Computed values

Task: estimate the rev-vdW-DF2 result for Zr4Fe4AlGa (C2/m) (remark: doubtful: it includes the strain energy of another functional's geometry).
Answer: mixing enthalpy with respect to Immm Zr2Fe2Al and Immm Zr2Fe2Ga -0.228 meV per atom